DFT results

RuIr2ZnGa2SnGe (Pnn2)
functional: r2SCAN
magnetization M: 0.0 Bohr magnetons per atom

Pb2Te7O16 (P3)
functional: HSE06
magnetization M: 0.0 Bohr magnetons per atom

LaMgCo (Cmcm)
functional: r2SCAN
magnetization M: 0.0 Bohr magnetons per atom

BPH6 (Pmn21)
functional: r²SCAN+rVV10
magnetization M: 0.0 Bohr magnetons per atom

1T-titanium ditelluride
functional: optB86b-vdW
magnetization M: 0.0 Bohr magnetons per atom

ordered Cd0.5Zn0.5S2 (P2_1/c)
functional: r2SCAN
magnetization M: 0.0 Bohr magnetons per atom

YBi15O24 (Pm)
functional: r2SCAN
magnetization M: 0.0 Bohr magnetons per atom

Ac2HPO2 (Cm)
functional: r²SCAN+D4
magnetization M: 0.0 Bohr magnetons per atom

NaThS2 (R-3m)
functional: r²SCAN+rVV10
magnetization M: 0.0 Bohr magnetons per atom

Fe6O7 (P2_1/c)
functional: r²SCAN+U
magnetization M: 0.0 Bohr magnetons per atom

Li2BaGeSe4 (I-42m)
functional: r²SCAN+rVV10
magnetization M: 0.0 Bohr magnetons per atom

Ba2Ta5O9 (P4/mmm)
functional: r2SCAN
magnetization M: 0.0 Bohr magnetons per atom

Sr2Sb2O5 (P2_1/m)
functional: r2SCAN
magnetization M: 0.0 Bohr magnetons per atom

Na2Ga3N3H2 (R3m)
functional: HSE06
magnetization M: 0.0 Bohr magnetons per atom

LuB3C (P4/mbm)
functional: r2SCAN
magnetization M: 0.0 Bohr magnetons per atom

bismuth iridate (Imma)
functional: r2SCAN
magnetization M: 0.0 Bohr magnetons per atom